1. BeCd3SeTe3 (Amm2): r²SCAN transverse wave speed cT in a polycrystalline solid 1.803 km s⁻¹, Debye temperature ΘD from the average sound velocity 193.2 K
2. tetragonal CaO3Zn2 (I-4m2): PBEsol calculated Eg (direct) 1.475 eV
3. orthorhombic Hf2InNb (Cmcm): r²SCAN density of states N(E) averaged over approximately EF ± 0.2 eV 0.849 states/eV per atom, modulus of rigidity (Hill average) 50.19 GPa, Hill-averaged Young's modulus 132.4 GPa, ν (Hill average) 0.319, longitudinal wave speed cL in a polycrystal 4.077 km s⁻¹, transverse wave speed cT in a polycrystalline solid 2.101 km s⁻¹
4. tetragonal Pb4SSeTe2 (I-4): HSE06 calculated band-gap energy 0.97 eV
5. tetragonal W4Zr5 (I4/mmm): r²SCAN mean atomic volume 19.5 Å³ per atom
6. tetragonal Ga2Hg2Sr (P4/nmm), (110) plane strained biaxially by +2%, remaining dimensions unchanged: PET-OMat-S (machine-learned potential) strain energy Es 5.581 meV/atom, average in-plane stress (tensile positive) 1.693 GPa
7. MoRh2Al3 (P4/mmm): r²SCAN mass density 7.655 g/cm3, average nearest-neighbour interatomic distance 2.595 Å, a 2.955 Å, cell parameter along the c axis 9.504 Å, average distance from the Mo site to its 8 nearest neighbors 2.732 Å
8. rhombohedral Mg4Se5Zn (R3m): PBEsol bulk elastic modulus 51 GPa
9. tetragonal Fe2O5SrY (P4/mmm): PBEsol density of states N(E) averaged over approximately EF ± 0.2 eV 0.417 states/eV per atom, DOS spin polarization near EF -36.39 %, largest local magnetic moment (spin contribution) 2.735 Bohr magnetons
10. CaAgBi2 (P4/nmm): r²SCAN mean atomic volume 27.4 Å³ per atom
11. Na2O (I41/amd): r²SCAN median photon energy hν for optical transitions 3.772 eV
12. orthorhombic lead(IV) oxide (Pnma), under biaxial strain of -1.5% in the (010) plane: MACE-MPA-0 (machine-learned potential) strain energy Es 3.108 meV/atom, average in-plane stress (tensile positive) -2.378 GPa
13. orthorhombic AuSbTe2 (Amm2): PET-MAD-S 1.6 (machine-learned potential) bulk elastic modulus 60 GPa
14. RuCoNiCu2Al5 (Amm2), -3.6% uniaxial strain along [001], other dimensions held: HSE06 magnetic moment 0.07 Bohr magnetons per atom
15. triclinic MnO6WZn2 (P1), up-up-down magnetic order: PBEsol calculated band-gap energy 0.76 eV
16. orthorhombic Al6Cr6Mn (Immm): LDA (VWN) density of states N(E) averaged over approximately EF ± 0.4 eV 0.880 states/eV per atom, largest local magnetic moment (spin contribution) 3.212 Bohr magnetons
17. trigonal AgH6IrLi2 (P-3m1): r²SCAN electron band mass 0.49 m_e
18. rhombohedral Ag2AlCl6Na (R3): PBEsol static εr 9.5
19. AuAlTe2 (I-42d): PBEsol formation energy from the elements -0.23 eV/atom
20. U2PtC2 (I4/mmm): r²SCAN (remark: doubtful; without LO-TO splitting) ω_max(Γ) 626 cm⁻¹
21. orthorhombic B3In4P7 (Imm2), at 12 GPa: HSE06 calculated Eg (direct) 1.016 eV
22. cubic Cu3Ge4O12Sr (Im-3): PET-OMat-S (machine-learned potential) mean atomic volume 10.0 Å³ per atom
23. cubic potassium thioarsenate (I-43m), lattice parameters set to Rb3AsS4 values: HSE06 calculated Eg (direct) 3.450 eV, orientationally averaged effective hole mass (harmonic average) 1.766 m_e
24. Al5P3As2 (C2): LDA (remark: doubtful: it includes the strain energy of another functional's geometry) formation energy from the elements -0.55 eV/atom